* O vacancy in amorphous In–Ga–Zn–O with a cation ratio In:Ga:Zn of 5:1:3, E_F at the CBM, referenced to ½O2: DD-PBE0 (remark: a learned potential made the glass; not checked against measurements) standard deviation over samples of the formation energy at the most stable site, charge +2 0.17 eV